AgCuIn2Sn2S8 (space group C2221) by r2SCAN+rVV10 -> shear modulus 28 GPa, tensile modulus 75 GPa
Y2Zn15Ga2 (space group R-3m) by r2SCAN+rVV10 -> shear modulus 66 GPa, tensile modulus 161 GPa
Sc8As4S3 (space group C2/m) by r²SCAN -> shear modulus 59 GPa, tensile modulus 144 GPa
GaSnSb (space group P-3m1) by r2SCAN+rVV10 -> shear modulus 28 GPa, tensile modulus 71 GPa
CuC6N4H6 (space group P21/c) by r2SCAN+rVV10 -> shear modulus 4 GPa, tensile modulus 12 GPa
ThNi (space group Pnma) by r²SCAN -> shear modulus 18 GPa, tensile modulus 51 GPa
Cs3Ca2F7 (space group I4/mmm) by r2SCAN+rVV10 -> shear modulus 20 GPa, tensile modulus 53 GPa
Ag2CuSbTe4 (space group I-42m) by r²SCAN -> shear modulus 13 GPa, tensile modulus 34 GPa
Re2B3 (space group P63/mmc) by r²SCAN -> shear modulus 271 GPa, tensile modulus 650 GPa
Cs6BaBr8 (space group R-3) by r2SCAN+rVV10 -> shear modulus 5 GPa, tensile modulus 13 GPa
Li2CdSb (space group Fm-3m) by r2SCAN+rVV10 -> shear modulus 12 GPa, tensile modulus 32 GPa
FeCo6In3 (space group P21/m) by r²SCAN -> shear modulus 70 GPa, tensile modulus 180 GPa